Simulation summary

| Compound | Symmetry | System | Theory | Remark | Result |
|---|---|---|---|---|---|
| hafnium | P63/mmc, #194 | bound vacancy–carbon pair, C at a site neighboring 6 Hf | r2SCAN meta-GGA | - | vibrational energy ħω of C in the fixed host (lowest of three modes) 70 meV; vibrational energy ħω of C in the fixed host (middle of three modes) 72 meV; vibrational energy ħω of C in the fixed host (highest of three modes) 72 meV |
| Si0.5Ge0.5(100)-(2×1), with one Cl on each dimer atom | - | etch step (*Ge)2(*SiCl)GeCl + Cl(g) → Ge-Cl-Si, with the radical bridging the two atoms whose bond has parted (Cl• breaking the Ge-Si dimer bond, from the Ge side), initial-state d(Ge–Cl) = 2.16 Å, d(Ge–Ge) = 2.44, 2.45 Å, d(Ge–Si) = 2.47 Å, 1.22 nm² surface cell | r2SCAN+rVV10 | not checked against measurements; one random arrangement of the alloy; without the halogen atom's spin-orbit coupling | adsorption energy before reaction (negative if bound) -0.26 eV |
| gallium nitride | P63mc, #186 | ordered alloy with silicon at a site fraction x = 1/8 on the gallium sublattice, wurtzite-type, uncharged Ga7SiN8 cell in space group P3m1, [0001] tensile loading with all other stresses relaxed to zero | RPBE | - | true tensile stress (at 1% tensile strain) 2.52 GPa; true tensile stress (at 2.5% tensile strain) 6.29 GPa; true tensile stress (at 5% tensile strain) 12.0 GPa; true tensile stress (at 7.5% tensile strain) 16.3 GPa; true tensile stress (at 8.8% tensile strain) 17.7 GPa; true tensile stress (at 10% tensile strain) 18.5 GPa |
| AlI3 on Al-terminated Al3Ti(110) with 3.6 preadsorbed N(CH3)2 per nm² | - | surface cell area 1.4 nm² | rev-vdW-DF2 | this method missed its lab check on clean surfaces; the layer rearranges into a higher form than its reference, and a lower one may exist | adsorption energy (negative if bound) -1.46 eV |
| bare Mo(110) | - | band of the symmetric Mo-O stretch of O bonded to C and two Mo (2 modes per cell) at the reacting site after the step Ru(dmbd)(CO)3 → Ru(dmbd)(CO)2* + CO* (dmbd = 2,3-dimethylbutadiene), 1.1 nm² cell | r2SCAN+rVV10 | not checked against measurements; the product may have lower forms | infrared intensity (per cell, field normal to the surface) 0.1 km/mol |
| α-quartz silica | P3221, #154 | v_{O}-Mg_{Si} pair, overall spin moment 1 μB when the defect charge is -1, 0 μB when it is -2, metastable arrangement when it is -2 | DD-r2SCAN | - | mass-weighted displacement ΔQ between the charge states (-1/-2) 3.05 amu^½ Å; largest displacement of an atom between the charge states (-1/-2) 0.37 Å |
| otherwise H-covered Si(110) | - | band of the bend of SiH bonded to three Si (4 modes per cell) beside the reacting site before the step PH3(g) → PH2* + H* (at two bonded surface atoms (bare Si and bare Si)), 1.3 nm² cell | r2SCAN+rVV10 | - | harmonic wavenumber (intensity-weighted mean) 626 cm-1; harmonic wavenumber with D in place of H 468 cm-1 |
| the reaction Ru(acac)3* → Ru(acac)2* + acac* on Ru(10-15) precovered with 5.9 O per nm² | - | 1.69 nm² cell, acac: acetylacetonate | RPBE//rev-vdW-DF2 | the layer rearranges into a higher form than its reference, and a lower one may exist; the search may have missed a lower arrangement of the layer | energy of the transition state relative to the gas-phase reactant 2.06 eV |
| copper dialuminide | I4/mcm, #140 | pair of substitutional titanium (replacing aluminum) and interstitial nitrogen atoms, theta-phase crystal structure, 96 atomic sites per supercell | r2SCAN meta-GGA | not checked against measurements; only an order of magnitude, with no vibrational entropy | log10 of the equilibrium pairing constant (the pairs' concentration over the product of the lone atoms', all per host atom, in dilute solution at 100 °C) 2.1; log10 of the equilibrium pairing constant (the pairs' concentration over the product of the lone atoms', all per host atom, in dilute solution at 400 °C) 1.7 |
| bixbyite indium oxide | Ia-3, #206 | Se_{O} center, charge +1, spin 1/2, about C1 symmetry, nucleus: O with 4 In at 2.22 to 2.49 Å and 1 Se at 2.36 Å, 2.36 Å from the atom with the most spin | HSE06 hybrid DFT | this charge is never the stable one | principal ¹⁷O hyperfine value (smallest in size) -55.8 MHz; principal ¹⁷O hyperfine value (middle in size) -56.2 MHz; principal ¹⁷O hyperfine value (largest in size) -229 MHz; core-polarization part of the isotropic ¹⁷O hyperfine coupling 50.4 MHz |
| reaction Co(acac)2* → Co(acac)* + acac* on Si-terminated CoSi2(111) precovered with 2.7 N(CH3)2 per nm² | - | 1.49 nm² cell, acac: acetylacetonate | r2SCAN+rVV10//rev-vdW-DF2 | the same calculation in rev-vdW-DF2 missed its lab check on clean surfaces' barriers; may be bound too weakly, as this method favours another spin; the top lies below the separated reactants or products | activation barrier from the adsorbed reactant -0.17 eV; energy of the transition state relative to the gas-phase reactant -1.52 eV; energy of the transition state less that on the clean surface, both relative to the gas 0.11 eV |
| formation of Sn(CH2)(CH3)3 and CHF3 from Sn(CH3)4 and CF3 via gas-phase abstraction | - | - | PW6B95-D3(BJ)//ωB97X-D3(BJ) | the same calculation in ωB97M-V missed its lab check on activation energies | activation enthalpy at 298 K (from separated reactants, doublet path) 31.1 kJ/mol |
| orthorhombic Hf0.5Zr0.5O2(100) on amorphous SiO2 | - | Hf atom (bonded to 6 O at 2.02 to 2.34 Å; 2.1 Å from the defect's centre; 6.3 Å into the orthorhombic Hf0.5Zr0.5O2 from the interface) at an O vacancy (charge -2; 5.9 Å into the orthorhombic Hf0.5Zr0.5O2 from the interface) in a stack | PBEsol ΔSCF on HSE06 geometries | atoms' shifts narrowly missed their lab check; one small model of the interface; the alloy is an ordered stand-in; the frozen core made Hf's shifts 21% too large in test molecules | core-level Hf 4f binding-energy shift (relative to the mean line inside the orthorhombic Hf0.5Zr0.5O2 without the defect) -0.92 eV; initial-state part of the Hf 4f shift (relative to the mean line inside the orthorhombic Hf0.5Zr0.5O2 without the defect) -0.33 eV; final-state (screening) part of the Hf 4f shift (relative to the mean line inside the orthorhombic Hf0.5Zr0.5O2 without the defect) -0.59 eV |
| reaction ScCp2Cl* → Sc(cyclo[CCHCHCHCH])CpCl* + H* on Al/Sc-terminated Al3Sc(111) precovered with 15.3 Al per nm² | - | surface cell area 2.03 nm² | RPBE//rev-vdW-DF2 | the surface itself rearranges; the layer rearranges into a higher form than its reference, and a lower one may exist | activation barrier from the adsorbed reactant 1.55 eV |
| amorphous In-Zn oxide (In:Zn = 1:3) | - | O atom (neighbours Zn at 1.94 Å (which has 3 O), Zn at 2.01 Å (4 O), Zn at 2.02 Å (4 O), Zn at 2.15 Å (4 O); 1.52 Å from the defect) at an O vacancy (charge +2; the missing O was bonded to 4 Zn; nearest metals Zn at 1.8 Å, Zn at 1.9 Å, Zn at 2.0 Å, Zn at 2.1 Å and Zn at 3.0 Å), 1 eV broadening, energy scale calibrated to ZnO's measured peak | r2SCAN with a full core hole | not checked against measurements; a learned potential made the glass | peak cross-section of the O K-edge absorption (1st of 3 peaks) 1.06 Mb; peak cross-section of the O K-edge absorption (2nd of 3 peaks) 0.85 Mb; peak cross-section of the O K-edge absorption (3rd of 3 peaks) 0.54 Mb |
| isolated slab with 4 metal-atom layers built from bulk antipolar Pbca Hf0.5Zr0.5O2 in the (100) orientation | - | indexed with a = 10.0 Å, b = 5.2 Å, c = 5.1 Å, alternating Hf/Zr layers, no adsorbates | PBEsol on r2SCAN+rVV10 geometries | not checked against measurements; it may have no barrier to the lower form; only metastable | surface energy (mean of both faces) 1.82 J/m²; energy relative to the bulk monoclinic (P21/c) phase 795.4 meV per cation; magnitude of the difference between its faces' vacuum levels 0.00 eV |
| platinum | Fm-3m, #225 | self-supporting film (orientation (111), thickness 1.13 nm), 5 atomic planes, ordered array of 7.5 F adatoms per nm² on the upper surface, at 300 K, current flow in the [1-21] direction | DFT (PBEsol) | not checked against measurements | ballistic conductance per width (Fermi level shifted by -0.2 eV) 23.2 G₀/nm; ballistic conductance per width (Fermi level shifted by -0.1 eV) 23.1 G₀/nm; ballistic conductance per width (Fermi level shifted by +0.1 eV) 19.5 G₀/nm; ballistic conductance per width (Fermi level shifted by +0.2 eV) 17.1 G₀/nm |
| rearranged form of fluorinated α-Al2O3(1-102), with terminal F and bridging F, after adsorbing 4.9 HF per nm² | - | removal of one surface atom as H2O(g), 1.22 nm² surface cell | rev-vdW-DF2//r2SCAN+rVV10 | not checked against measurements; a rebuilt layer, which a real surface needn't reach; an upper bound | removal energy (at the easiest site found, with any ligands taken from the surface) 1.94 eV |
| N3≡Ga• dangling bond near the SiO2/GaN polar-face interfaces | - | 0.7 Å into the GaN from interface 1, the Ga face, (0001), of GaN against SiO2, total charge 0, reaction: among the atoms of Ga-H + HCl, a step that breaks Ga-H and O-H and forms Ga-Cl and H-H | r2SCAN+rVV10 | one path at one site in one model; a more direct path may be much lower; not checked against measurements | forward barrier 0.41 eV; reverse barrier 0.55 eV |
| diffusion of the interstitial B along the Σ5 (210)[001] symmetric tilt grain boundary in CsCl-type RuAl | - | - | RPBE | not checked against measurements | migration barrier (along [001]) 0.72 eV; migration barrier (along [1-20]) 2.45 eV; migration barrier in the easiest direction minus the bulk's -0.57 eV; migration barrier in the easiest direction minus the bulk's, plus the segregation energy -1.71 eV |
| amorphous La2Si2O7 | - | one N2 molecule, at one cell's bottleneck, in a ring of 2 La, 3 Si and 5 O atoms, centred 0.7 Å from the nearest atom of the undisturbed glass, closest contact N to O 2.47 Å | transition-state theory on r2SCAN+rVV10 | not checked against measurements; a learned potential made the glass; bonds of the glass change; uncertain by an order of magnitude or more; a real film may be far more permeable | log10 of the permeability in mol/(m s Pa) (that cell's, dilute gas, 25 °C) -56.5; log10 of the permeability in mol/(m s Pa) (that cell's, dilute gas, 200 °C) -41.3; log10 of the permeability in mol/(m s Pa) (that cell's, dilute gas, 400 °C) -33.6; log10 of the permeability in mol/(m s Pa) (that cell's, dilute gas, 900 °C) -25.7 |
| amorphous HfO2 on amorphous In3GaZn2O8 | - | O atom (bonded to 4 Hf at 2.21 to 2.32 Å; 2.9 Å from the defect's centre; 3.2 Å into the amorphous HfO2 from the interface) at an O vacancy (charge +2; 0.4 Å into the amorphous HfO2 from the interface) in a stack | HSE06 ΔSCF | atoms' shifts narrowly missed their lab check; one small model of the interface; includes a wider rearrangement of the stack; atoms move off their sites | core-level O 1s binding-energy shift (relative to the mean line inside the amorphous HfO2 without the defect) 0.28 eV |
| GaAs | F-43m | ordered alloy with Si on 1 of 8 As sites, neutral Ga8As7Si cell of symmetry F-43m, in shear on (111) along [11-2], other stresses relaxed | DFT (PBEsol) | - | true shear stress (at 1.4% shear strain) 0.36 GPa; true shear stress (at 3.5% shear strain) 0.90 GPa; true shear stress (at 7% shear strain) 1.75 GPa; true shear stress (at 10.5% shear strain) 2.58 GPa; true shear stress (at 14% shear strain) 3.29 GPa; true shear stress (at 17.5% shear strain) 3.89 GPa |
| amorphous multicomponent oxide with In, Ga and Zn cations in a mole ratio of 5:1:3 | - | O atom (bonded to 1 In and 3 Zn; 2.42 Å from the defect) at an O vacancy holding two H (charge 0; as two H on metals; the missing O was bonded to 2 In, 1 Ga and 1 Zn; nearest metals Zn at 2.1 Å, Ga at 2.1 Å, In at 2.2 Å, In at 2.3 Å and In at 3.4 Å) | r2SCAN meta-GGA | not checked against measurements; a learned potential made the glass; with the core hole its sign may differ | initial-state O 1s binding-energy shift (relative to its element's mean in the defect-free film) 0.01 eV; initial-state O 1s binding-energy shift (relative to the same atom without the defect) -0.14 eV |